Computed values

## tetragonal BaGe2Pt2 (I4/mmm)
DFT (r2SCAN) results
theoretical density: 9.91 g cm⁻³
cohesive energy Ec: 5.00 eV/atom
electronic DOS g(EF): 0.488 per eV per atom